TM gives a neutral Ag vacancy (site 2 of 3) in Pt2Ag3 (P2/m) (30-atom cell, Pt-rich) (remark: doubtful: it includes the strain energy of another functional's geometry) a formation energy E_f of 1.70 eV. DFT-r2SCAN gives a Hf_Ti^{0} center in HfWTi2O8 (C2) (36-atom supercell, elemental reference states) a formation energy E_f of -1.04 eV. DFT-PBEsol predicts that a neutral Ti vacancy in Ti2MoPd (Fm-3m) (32-atom cell, from the pure elements) has a formation energy E_f of 3.60 eV. r2SCAN-L gives a P_i^{0} center in Ta2BP (P63/mmc) (32-atom supercell, elemental reference states) (remark: doubtful: it includes the strain energy of another functional's geometry) a formation energy E_f of 3.90 eV.